Simulation summary

r²SCAN+rVV10//rev-vdW-DF2 predicts that the reaction Rh(CH3)Cl2* + H* → RhCl2* + CH4* on Al/Rh-terminated RhAl(110) (remark: the same calculation in rev-vdW-DF2 missed its lab check) has an ETS − EIS, with the reactants adsorbed separately as the initial state of 0.75 eV.
DFT (r2SCAN) gives a Zn atom (bonded to 4 O; 2.90 Å from the defect) at interstitial H (charge -1; as a hydroxyl; nearest metals Zn at 2.4 Å, Ga at 2.5 Å, Ga at 2.7 Å, Zn at 2.9 Å and Zn at 2.9 Å) in glassy InGaZnO₄ (remark: not checked against measurements; a learned potential made the glass; it may ionize in a larger cell; metals trap two of the electrons, and in HSE06 such forms are almost never as stable as charge +1; without the cell's charged background, about 0.2 eV higher per unit of positive charge; with the core hole its sign may differ) an initial-state contribution to the Zn 1s binding energy shift from the average over Zn atoms in the defect-free film of -0.01 eV and an initial-state zinc 1s core-electron binding energy minus that of the same atom without the defect of 0.10 eV.
scalar-relativistic ωB97M-V predicts that a free pair of neutral phosphorus and chromium atoms (lowest electronic state found, spin-unrestricted) (remark: unlike r2SCAN's) has a twice the total spin projection (2S_z) at 0.8 Å of 1.
r²SCAN+rVV10 gives a gain peak (mostly the antisymmetric C-H stretch of CH3 bonded to Si) in the infrared difference spectrum (after less before, reacting groups only, field normal to the surface, 20 cm-1 line width) of the step N-H* + SiMe3(NMe2) → N-SiMe2(NMe2)* + CH4 on β-Si₃N₄(0001) with NH₂ and NH coverages of 6.0 and 6.0 nm⁻² (1.5 nm² cell) (remark: not checked against measurements; the product may have lower forms) an IR intensity increase ΔI per cell, as one line of the same peak height of 18 km/mol.
PBEsol on HSE06 geometries gives interstitial Al in α-Al2O3 [R-3c] (charge +2, spin 1/2, about C3 symmetry) (remark: this charge is never the stable one) a combined contribution of all aluminum atoms to the net spin magnetisation of 0.54 electrons and a combined contribution of all oxygen atoms to the net spin magnetisation of 0.46 electrons.
RPBE//rev-vdW-DF2 predicts that an adlayer of chd on Ru/Si-terminated CsCl-type RuSi(110) (1.7 nm² cell, chd: 1,3-cyclohexadiene) (remark: not checked against measurements; at best metastable in rev-vdW-DF2; a forced packing, past saturation) has an average E_ads at 4.1 adsorbates/nm², negative for exothermic adsorption of 1.29 eV.
DFT (r2SCAN) predicts that substitutional Al on the Si site paired with the O vacancy (Al_Si–V_O) in sinoite (disilicon dinitride oxide) (charge +1, C1 symmetry, atom: the defect's Al, with 3 N as neighbours) has an ωE (stiffest axis, all other atoms clamped) of 651 cm^-1, a ν̃_E (intermediate-stiffness axis, all other atoms fixed) of 621 cm^-1 and a lowest principal Einstein frequency of the atom with the rest of the lattice held fixed of 212 cm^-1.
hybrid DFT (HSE06) predicts that interstitial O near the interface of amorphous HfO2 on amorphous In3GaZn2O8 (5.9 Å into the amorphous HfO2 from interface 1, bonded to 2 Hf + 1 O at charge +2, bonded to 3 Hf at charge -2) (remark: one site in one model; a metastable level; the glass itself may hold the carrier; this method missed its lab check; includes rebonding) has a configuration-coordinate difference ΔQ between the 0 and -1 charge states of 5.1 amu^½ Å.
r²SCAN+rVV10 predicts that the reaction Al-O + H2O → Al-OH + H-O of one molecule with one Al-O bond in MgAl₂O₄ with an amorphous structure (at one 1.78 Å bond picked as typical, with the attacked Al bonded to 4 O, and the leaving O to 3 Al at angles of 112° and 117° to the bond) (remark: a learned potential made the glass; other bonds change too; the attacked bond doesn't fully break) has a reaction-energy zero-point correction ΔZPE (free gas and pristine glass as reference) of 0.14 eV.
r²SCAN+rVV10 with PBEsol's Born charges and ε∞ predicts that a periodically repeated stack of (001)-oriented TiO₂ and SnO₂ layers on a common anatase lattice (1 and 1 cation planes in turn, stress-free, space group I-4m2, the ideal anatase cell's axes a ≤ b, single domain at 0 K and fixed strain) (remark: this method missed its lab check) has an avg. static dielectric constant κ of 48.0, an out-of-plane static dielectric constant of 13.6, a static dielectric constant along a of 65.3, a static permittivity in the b direction of 65.3 and a c-axis static dielectric constant of 13.6.
DFT (r2SCAN) gives a near-interface Si dangling bond with two C and one N back-bonds at nitrided SiO₂ on 4H-SiC(11-20) (0.6 Å into the 4H-SiC from interface 2, total charge 0, reaction: Si• + HF → Si-F + H) (remark: one path at one site in one model; not checked against measurements) an Ea (forward) of 0.73 eV, an Ea,rev of 1.64 eV and an energy of reaction (final minus initial state) of -0.91 eV.
PBEsol ΔSCF on r²SCAN+rVV10 geometries predicts that a Cl atom (in ClMoO2; bonded to Mo, and to Zn of the surface) of the adsorbed product of the step O-H* + MoO2Cl2 → O-MoO2Cl* + HCl on ZnO(0001) (wurtzite, hydroxylated, 5.6 bridging OH/nm²) (coverage 0.92 per nm²) (remark: not checked against measurements; the slab has an unscreened polarization field; the product may have lower forms) has a chemical shift ΔEb of the chlorine 2p3/2 binding energy relative to chlorine bonded to molybdenum in MoO₂Cl₂ vapour of -4.78 eV.
RPBE predicts that Ir vacancy in Ir [Fm-3m] (in a larger cell of 256 sites) (remark: the same calculation in r2SCAN missed its lab check on diffusion in compounds, but not in pure metals) has a defect formation energy of 1.53 eV.
DFT (r2SCAN) gives an O atom (bonded to 2 In and 2 Ga; 3.33 Å from the defect) at interstitial H (charge -1; as a hydroxyl; nearest metals Ga at 2.3 Å, Zn at 2.5 Å, Ga at 2.6 Å, In at 2.8 Å and In at 2.8 Å) in amorphous indium gallium zinc oxide with an atomic ratio of In:Ga:Zn = 3:2:1 (remark: such values missed their lab check; a learned potential made the glass; metals trap two of the electrons, and in HSE06 such forms are almost never as stable as charge +1; includes a lasting rearrangement of the glass) a ¹⁷O quadrupole coupling constant (C_Q) of -2.53 MHz and an EFG asymmetry parameter η of 0.54.
DFT (r2SCAN) gives the Al/TiN/Al sandwich with fcc (111) metal and a 7-plane, N-terminated B1 TiN(111) interlayer (listed from the bottom up, strained by up to 3.7%, close-packed rows parallel, the two leads aligned) (remark: an idealized interface) a Bader charge per area on the lower Al (positive = electron loss) of 21.0 e/nm², a Bader charge per area on the TiN (positive = electron deficit) of -42.0 e/nm² and a Q_Bader/A of the upper Al of 21.0 e/nm².
HSE06-D3//r²SCAN+rVV10 gives CF₂ adsorbed on Si(110)-(1×1)-H with monolayer H termination of the top Si atoms (coverage 0.80 per nm², intact) (remark: not checked against measurements; at best metastable, as a reacted form is lower in r2SCAN+rVV10; a bond of the surface opens) an Ead (negative values indicate attraction to the surface) of -0.16 eV.
hybrid DFT (HSE06) gives a single K atom adsorbed on a suspended 2H-MoTe₂ monolayer (remark: depends on the cell's size; not checked against measurements) a binding energy of the free neutral atom to the sheet (positive if bound) of 1.40 eV.
ωB97M-V//r²SCAN+rVV10 gives the reaction O-H* + HfCp2Me2 → O-Hf(C5H5)Me2* + CpH (HfCp2Me2 = bis(cyclopentadienyl)dimethylhafnium) at a full inhibitor layer of trimethoxy(propyl)silane (bound by Si(nPr)(OMe)3 + H* → SiC5H13O2* + CH4O; 2.5 per nm²) on non-crystalline HfO₂ with 6.7 surface OH groups per square nanometer (1.19 nm² cell) (remark: not checked against measurements; from a constrained structure, not a true saddle; one patch of a glass that a learned potential made; other bonds change too) an ETS relative to the separated reactants of 3.22 eV, an ETS − EIS, with the adsorbed state as initial state (IS) of 4.01 eV and an inhibitor-induced shift in transition-state energy (inhibited minus uninhibited surface, each at its best site) of 3.17 eV.
LAK predicts that Cl_O in the TaC(001)–m-HfO₂(001)–TaC(001) capacitor stack (2.3 Å from the electrode's outer plane at interface 1, at a site bonded to 2 Hf + 1 Ta, 7.5×10¹³ per cm²) (remark: one site in one model; not checked against measurements) has a formation energy at the Fermi energy of the electrode, using Cl₂ and O₂ molecules as chemical potential references of 3.72 eV.
HISS predicts that V_O defect in amorphous In-Ga oxide, In/Ga = 1/2 (180-atom sample no. 1, Fermi level at the conduction band minimum, against ½O2) (remark: a learned potential made the glass; not checked against measurements) has an E_form (q = 0, most stable site) of 2.84 eV.
rev-vdW-DF2 gives Ga in place of one Co atom in the top plane of the ferromagnetic Co(0001) surface a height h of Ga above the top atoms of the bare surface of 0.35 Å, an off-centre displacement of the gallium atom of 0.35 Å, a minimum Ga–Co interatomic distance of 2.52 Å, a Bader net atomic charge Q(Ga) of 0.14 e, a change in the slab's magnetic moment of -2.6 μB and a maximum atomic displacement d_max in the host of 0.03 Å.
HSE06 on r²SCAN geometries predicts that a Ga atom (bonded to 5 O at 1.86 to 1.98 Å) in glassy Ga₂O₃ (defect-free, quenched sample 3) (remark: such values missed their lab check; a learned potential made the glass) has a ⁷¹Ga quadrupole coupling C_Q (eQV_zz/h) of 10.2 MHz.
r²SCAN+rVV10 gives a substrate-free ZrO₂ film 6 cation layers thick, cut parallel to the (100) plane of the non-polar Pbcn crystal (indexed on a 5.0 × 5.6 × 5.2 Å cell, with 1 H2O taken up on each face per 29 Å² cell) (remark: not checked against measurements; the Pbcn crystal isn't quite a minimum) a mean cation–anion bond length in cation layer 1 (numbered from the surface, average of the two faces) of 2.101 Å, a mean cation–anion bond length in cation layer 2 (numbered from the surface, average of the two faces) of 2.132 Å and a mean cation–anion bond length in cation layer 3 (numbered from the surface, average of the two faces) of 2.121 Å.
CCSD(T)//ωB97X-D3(BJ) predicts that the gas-phase dissociation SiF2(OH)2 → SiF(OH)2 + F (remark: not checked against measurements) has a bond dissociation energy at 0 K of 7.11 eV.